Mg4SnSiO8 [F-43m] by MACE-MPA-0+D3(BJ) (machine-learned potential) → volume 10.6 Å³ per atom
rhombohedral BiRu2AsO6 [R3, #146], at 12 GPa by GGA-PBEsol → volume 10.7 Å³ per atom
PbGe3Se4 [Cm] by GGA-PBE → volume 25.6 Å³ per atom
trigonal MgZnO2 [P3m1, #156], P3m1 order with 33% unlike pairs by GGA-PBE → volume 12.3 Å³ per atom